DFT results

compound & space group & system & theory & remark & result \\
\hline
Zn$_4$SeS$_3$ & No. 215 & In substituting for Zn, alloy with ordered site occupancies & DD-RSH-CAM & this method missed its lab check & (+/-) defect level above the top of the valence band 3.29 eV; (+/-) defect level below the bottom of the conduction band 0.42 eV \\
fluorinated monoclinic ZrO$_2$($\bar{1}$11), with 18.0 F per nm² & - & etch step HCl(g) → Cl (on 1 Zr) + H (on 1 O), with the surface's Zr-F, Zr-F and Zr-F formed, and F-Zr, Zr-F and Zr-F parted (HCl splitting its H-Cl bond, starting over Zr and O), simulation box with 1.33 nm² in-plane area & rev-vdW-DF2//r²SCAN+rVV10 & not checked against measurements; a higher saddle may lie on the way; the saddle covers only a later part of the step; the saddle covers only part of the step; the surface is metastable, as it has a lower form & reverse barrier 0.02 eV \\
amorphous Ga-Zn oxide (Ga:Zn = 2:1) & - & O atom (bonded to 2 Ga and 1 Zn; 2.94 Å from the defect) at interstitial H (charge -1; as a hydroxyl; nearest metals Ga at 2.5 Å, Zn at 2.5 Å, Zn at 2.5 Å, Zn at 2.6 Å and Ga at 2.7 Å) & LAK on r²SCAN geometries & such values missed their lab check; a learned potential made the glass; metals trap two of the electrons; includes a lasting rearrangement of the glass & ¹⁷O NMR quadrupolar coupling parameter C_Q 5.20 MHz \\
an extra Mo atom in amorphous Al3O3N & - & charge 0, mean over cells & r2SCAN & a learned potential made the glass & Bader charge on the molybdenum (Mo) atom before migration 0.15 e; total magnetization at the starting point of the migration path 3 Bohr magnetons; nearest-neighbor distance of Mo in the initial state of migration 2.17 Å; distortion energy of the amorphous matrix in the initial state of migration 4.62 eV \\
Si$_2$N$_2$O & - & primary N recoil, Si2N2O-type structure (a > b > c), 3 Si neighbours, 200 atoms, 0 K, knock-on launched ≈3° from [$\bar{1}$00], 76° off the nearest bonded-neighbour direction, 0.2 Å impact parameter with the N atom 3.9 Å ahead, single 18.8 eV recoil & r2SCAN & not checked against measurements & stored defect energy after relaxation 8.21 eV \\
(0001) face of beta-Si$_3$N$_4$ bearing 6.0 NH$_2$ and 6.0 NH species per square nanometre & - & Si atom (in a molecule with no bond to the surface; bonded to 2 H and 2 N) of intact adsorbed SiH2(NHtBu)2, at a coverage of 0.67/nm² & PBEsol ΔSCF on r²SCAN+rVV10 geometries & not checked against measurements & core-level Si 2p3/2 binding-energy shift (relative to Si bonded to 2 H and 2 N in gaseous SiH2(NHtBu)2) -1.13 eV \\
non-crystalline SiO$_2$ bearing 4.1 fluorine atoms per nm² & - & etch step (*O)SiF3 + HF(g) + NH3(g) → *OH + NH3(g) + SiF4(g) (HF breaking the last Si-O back bond, with NH3 as the proton's relay; once the site has reacted with 2 HF), Si center with bond distances of 1.56, 1.57 and 1.57 Å to F and 1.60 Å to O before reaction, 1.60 Å bond cleaved, 1.45 nm² simulation cell & RPBE//r²SCAN+rVV10 & r2SCAN+rVV10 missed its lab check on barriers; a barrierless path may exist; a higher saddle may lie on the way; a proton is already shared or passed in the adsorbed state; one patch of a glass that a learned potential made; one site of one small amorphous model; the saddle covers only a later part of the step; the surface is metastable, as it has a lower form & activation barrier relative to the adsorbed reactants 1.09 eV; ΔE$_{overall}$ (maximum of later-state minus earlier-state energy, incl. desorption) 1.09 eV \\
cyclic surface species cyclo[CH$_2$CH$_2$CH$_2$CH$_2$CHCH] on the mixed silicon/titanium-terminated Ti$_5$Si$_3$(0001) face & - & - & optB88-vdW//rev-vdW-DF2 & the same calculation in rev-vdW-DF2 missed its lab check on binding energies; the program warned about an electronic state & harmonic-oscillator adsorption free energy at 10 Pa, 200 °C -0.42 eV; harmonic-oscillator adsorption free energy at 10 Pa, 300 °C -0.13 eV; harmonic-oscillator adsorption free energy at 10 Pa, 400 °C 0.15 eV \\
Al(C$_2$H$_5$)(acac) adsorbed on Al/Ru-terminated RuAl(110) & - & acac: acetylacetonate & r²SCAN+rVV10//rev-vdW-DF2 & the same calculation in rev-vdW-DF2 missed its lab check; the slab's lower magnetic state isn't used & formation energy relative to Al(s), CH$_4$(g), H$_2$O(g) and H$_2$(g) 3.04 eV \\
amorphous In-Ga-Zn-O (In:Ga:Zn = 3:1:1) & - & O atom (neighbours Ga at 1.98 Å (which has 4 O), In at 2.05 Å (4 O), In at 2.06 Å (5 O), Zn at 2.11 Å (4 O); 1.87 Å from the defect) at an O vacancy (charge +2; the missing O was bonded to 3 In and 1 Zn; nearest metals Zn at 2.1 Å, In at 2.3 Å, In at 2.4 Å, In at 2.6 Å and Ga at 3.8 Å) & LAK with a full core hole on r²SCAN geometries & such values missed their lab check; a learned potential made the glass & E$_{onset}$(with defect) − E$_{onset}$(without defect) for the same atom's O K-edge absorption 0.37 eV; ΔE$_{centroid}$ (O K-edge XAS, relative to the same atom without the defect) -0.16 eV \\
low-density a-InGaZnO$_4$ model with ρ = 5.24 g·cm⁻³ & - & O atom (bonded to 2 In and 1 Ga; 3.97 Å from the defect) at an O vacancy holding two H (charge 0; as two H on metals; the missing O was bonded to 1 In, 1 Ga and 1 Zn; nearest metals Ga at 1.7 Å, Zn at 2.0 Å, In at 2.6 Å, Zn at 3.0 Å and In at 3.6 Å) & r2SCAN & not checked against measurements; a learned potential made the glass; includes a lasting rearrangement of the glass; with the core hole its sign may differ & O 1s BE shift (initial state only) vs. mean O BE of the defect-free film 0.04 eV; change in the atom's initial-state O 1s binding energy on introducing the defect 0.27 eV \\
Si-C bond oxidation by H$_2$O$_2$(aq) (low-k organosilicate, cluster model Si(OSiH$_3$)(OH)$_2$-CH$_3$) & - & stepwise oxidative pathway, 1 M etchant, 3 added explicit waters & ωB97M-V/SMD//B3LYP-D4 & this method missed its lab check; probably too high, as this functional overestimates saddles with a long O-O bond & Gibbs energy of the second transition state relative to the separated reactants (C-O forms, Si-C breaks and O-O breaks, 25 °C) 170.5 kJ/mol \\